crystal & space group & system & method & computed band gap [eV] \\
\hline
BeCu2SiS4 & I-42m, no. 121 & - & r2SCAN & 1.8 \\
Al4NAs2Sb & I-42m, no. 121 & at 0.5 gigapascals & HSE06 & 1.4 \\